1. Na3EuBi2S6 in C2/m: PET-OMat-S (machine-learned potential) volume 24 Å³ per atom